Computed values

Calculations on Mg3Y2SiGe in P-1, no. 2 with PBEsol yield a cell volume per atom of 21.8 Å³/atom.
With HSE06, we obtain for InAl3Ag4Se8 in C2, no. 5 a cell volume per atom of 25.6 Å³/atom.
With r2SCAN, we obtain for Sr5MgIn4 in P4/mmm a cell volume per atom of 34.0 Å³/atom.
With PET-OMAD-S (machine-learned potential), we obtain for Cu2GeSTe2 in Cm, no. 8 a cell volume per atom of 23.4 Å³/atom.